Calculated properties

| compound | symmetry | system | functional | result |
|---|---|---|---|---|
| Li₂ClF | P4/mmm, tetragonal | - | PBE0@PBE | calculated band gap 8.7 eV |
| K2NiF4-type HfSr₂O₄ | - | under biaxial strain of +1.6% in the (100) plane, other dimensions fixed | HSE06@PBE | calculated band gap 5.2 eV |
| ZrCaSc₂O₆ | R3, rhombohedral | - | SevenNet-l3i5 (machine-learned potential) | shear modulus (Hill average) 66.20 GPa; Young's modulus (Hill average) 172.8 GPa; elastic constant C11 266.6 GPa; elastic constant C12 130.7 GPa; elastic constant C13 91.09 GPa; elastic constant C33 197.8 GPa |
| BSb | - | two-dimensional (2D) nanosheet, ε_biax = -1% in plane | r2SCAN | energy relative to the unstrained cell 5.721 meV/atom; mean in-plane stress, positive in tension -1.444 N/m |
| CuPt₃ | Pmmm, orthorhombic | external pressure of 2.5 GPa | LAK | density of states within about 0.2 eV of the Fermi level 1.254 states/eV per atom |
| Mo₂Sn₂S₇Se | P3m1, trigonal | - | PBE+D3(BJ) | energy of formation -0.5 eV per atom |
| WNbS₂Se₂ | P3m1, trigonal | - | PBE+D3(BJ) | volume 19 Å³ per atom |
| ordered WS₀.₅Se₁.₅ | P6̄m2, hexagonal | - | LAK | calculated band gap 0.7 eV |